PBE+U predicts that monoclinic Hg₂MnNiF₁₀ (P2₁/c, no. 14) has a mean atomic volume of 14 Å³ per atom.
DFT-PBEsol predicts that tetragonal HoPtBi (P4₂/mmc, no. 131) has a mean atomic volume of 25 Å³ per atom.